First-principles data

[r2SCAN+D3(BJ)] trigonal Mg2SSe(11-20) (space group No. 156), 10.4 Å film (remark: doubtful: it includes the strain energy of another functional's geometry): surface energy per unit area = 0.66 J/m^2
[PBE] C15 ZrV2, Ta(Zr) center, 1 in 8 (remark: doubtful): DOS within ~0.4 eV of E_F = 1.696 states/eV per atom
[LDA] trigonal LiCaP (space group No. 157), V(P)^{×} center (next to 3 Ca and 6 Li), 27-atom cell (remark: doubtful: the moment doesn't fit the electron count, so bands are partly filled on this k-mesh): calculated largest energy gap near the Fermi level = 0.772 eV, calculated E_LUMO − E_HOMO = 0.000 eV
[PET-OMat-S (machine-learned potential)] sellaite (magnesium difluoride), V(Mg)^{×} center, 24-atom cell, Mg-rich: formation energy E_f = 12.60 eV
[PBEsol] orthorhombic In2AlPAs2 (space group No. 44): lowest zone-center optical phonon frequency (negative if imaginary) = 50.57 cm⁻¹
[PET-MAD-S 1.6 (machine-learned potential)] trigonal ZrTi2N3(10-10) (space group No. 164), 5.3 Å film: surface energy per unit area = 2.90 J/m^2
[r2SCAN+D3(BJ)] trigonal WMoSeS3 (space group No. 156): B_0 = 59 GPa
[PBEsol] SiSn (space group Imm2), neutral Sn vacancy (site 1 of 3), 30-atom cell, Si-rich: formation energy E_f = 1.21 eV
[revPBE] BaSrHfTiO6 (space group Pmmm) (remark: doubtful: it includes the strain energy of another functional's geometry): ΔH_f = -3.26 eV/atom
[HSE06] trigonal CdHgTe2(11-20) (space group No. 156), 6.9 Å film: ionisation energy = 5.77 eV
[PBE] tetragonal TiNbRu2 (space group No. 123): DOS within ~0.2 eV of E_F = 0.747 states/eV per atom, average v_F = 3.543 10⁵ m/s
[PBEsol] WC (space group Immm), Ge substituting for C, under -1.5% of biaxial strain in the (110) plane, 1 in 16: DOS within ~0.4 eV of E_F = 0.474 states/eV per atom
[PET-OMat-S (machine-learned potential)] hexagonal Ta3Mn3Sn2 (space group No. 187): Hill shear modulus = 39.59 GPa, Hill-averaged Young's modulus = 106.6 GPa, elastic constant C11 = 177.8 GPa, elastic constant C12 = 102.5 GPa, elastic constant C13 = 67.24 GPa, elastic constant C33 = 214.4 GPa
[PBEsol] tetragonal Zn2SO (space group No. 123): atomic volume = 12.9 Å^3/atom
[SevenNet-l3i5+D3(BJ) (machine-learned potential)] cubic ZrPtSn(110) (space group No. 216), 6.8 Å film: surface energy per unit area = 1.66 J/m^2
[PET-MAD-S 1.6 (machine-learned potential)] Li3TlTe2Se (space group P4/mmm): atomic volume = 28.8 Å^3/atom